First-principles data

When the (0001) facet of BiO3Y in R-3, rhombohedral (19.7 Å slab) is calculated with DFT-r2SCAN, the ionization energy is 6.40 eV.

We ran DFT-PBEsol on the (100) facet of Pd2SSe2Te in P2_1, monoclinic (6.1 Å slab) and found that its ionization energy is 4.99 eV.

When the (11-20) facet of Al3GaInP5 in R3m, rhombohedral (3.9 Å slab) is calculated with HSE03, the ionization energy is 6.22 eV.

We ran DFT-r2SCAN on the (010) facet of AsCs2Tl in Amm2, orthorhombic (11.2 Å slab) and found that its ionization energy is 1.80 eV.

We ran HISS on the (11-20) facet of BaLi2Sb2Sr in P-3m1, trigonal (7.2 Å slab) and found that its ionization energy is 3.95 eV.

When the (110) surface of NaSrAs in F-43m (7.6 Å film) is calculated with SOGGA, the ionization energy is 3.58 eV.

When a free-standing 2D crystal of FTl in Pbcm, orthorhombic (1 monolayer) is calculated with DFT (LDA), the ionization energy is 6.08 eV.

When the (100) facet of BaClO2Sb in Cmcm, orthorhombic (5.8 Å slab) is calculated with DFT-r2SCAN, the ionization energy is 6.26 eV.

We ran r²SCAN+D4 on a free-standing 2D crystal of In2SeTe in Cm, monoclinic (4-layer-thick film) (remark: doubtful) and found that its ionization energy is 5.35 eV.

When a free-standing 2D crystal of SSeSn in C2/c, monoclinic (1 monolayer) is calculated with HSE06+D3, the ionization energy is 6.87 eV.

When a free-standing 2D crystal of S2Se8Sn4Zr in Cm, monoclinic (1 monolayer) is calculated with optB88-vdW, the ionization energy is 6.05 eV.

We ran DFT-HSE06 on the (11-20) facet of CsTeTl in P3m1, trigonal (14.9 Å slab) and found that its ionization energy is 3.23 eV.

When the (001) surface of alpha-CsReO4 in I41/amd (11.0 Å film) is calculated with DFT-PBEsol, the ionization energy is 7.43 eV.

When a free-standing 2D crystal of Ga3In3SSe5 in Cm, monoclinic (2-layer-thick film) is calculated with HSE06+D3 (remark: doubtful), the ionization energy is 6.10 eV.

When the (001) surface of CsC2N5 in C2/c (12.0 Å film) is calculated with HSE12, the ionization energy is 7.53 eV.

We ran HSE12 on the (100) facet of PtSSn in Pca2_1, orthorhombic (15.3 Å slab) and found that its ionization energy is 5.07 eV.

When the (001) facet of BiIrO4 in P2_1/c, monoclinic (3.7 Å slab) is calculated with DFT-HSE06, the ionization energy is 6.18 eV.

We ran r²SCAN+rVV10 on the (001) facet of BiGaO3 in P2_1/c, monoclinic (7.5 Å slab) and found that its ionization energy is 6.10 eV.

When the (110) facet of In6PSb5 in C2/m, monoclinic (7.9 Å slab) is calculated with DFT-HSE06 (remark: doubtful: this k-mesh is coarse for a metal), the ionization energy is 4.61 eV.

When a free-standing 2D crystal of Hf2S3Te in C2/m, monoclinic (2-layer-thick film) is calculated with rev-vdW-DF2, the ionization energy is 5.15 eV.

We ran DFT-HSE06 on the (100) facet of Cl6HgMnRb2 in Fm-3m, cubic (14.4 Å slab) (remark: not the ground state) and found that its ionization energy is 6.81 eV.

We ran DFT-PBEsol on the (11-20) facet of CsP2RbZn2 in P-3m1, trigonal (8.1 Å slab) and found that its ionization energy is 3.41 eV.

When a sheet of CdI2 in P-3m1 (2 layers) is calculated with TASK, the ionization energy is 6.82 eV.

We ran DFT-HSE06 on the (010) surface of SmSeO3Cl in Pnma (3.6 Å film) and found that its ionization energy is 7.83 eV.

When the (100) surface of TlCuBiCl6 in C2 (10.4 Å film) is calculated with r²SCAN+rVV10, the ionization energy is 6.96 eV.

When a film with its surfaces parallel to the (001) planes of NbO4Rh (thickness t ≈ 13 Å (ordered-cell indices), S substitution at the outermost O sites) is calculated with HISS+SOC, the ionization energy is 6.77 eV.

We ran rev-vdW-DF2 on a free-standing 2D crystal of HfPtS4 in C2/m, monoclinic (1 monolayer) and found that its ionization energy is 6.30 eV.

When the (11-20) surface of LaMnSbO6 in P312 (10.2 Å film) is calculated with DFT-PBEsol, the ionization energy is 5.67 eV.

When the (100) facet of CdHg4Se4Te in I-4m2, tetragonal (6.6 Å slab) is calculated with DFT-r2SCAN, the ionization energy is 5.24 eV.

When the (100) facet of Cs3O4Ta in I-42m, tetragonal (9.2 Å slab) is calculated with DFT-HSE06, the ionization energy is 5.16 eV.

We ran HSE03 on the (100) facet of CdO5Zn4 in I-4, tetragonal (7.3 Å slab) and found that its ionization energy is 6.68 eV.

When the (010) facet of BrI2Li3 in Imm2, orthorhombic (13.1 Å slab) is calculated with DFT-PBEsol, the ionization energy is 6.72 eV.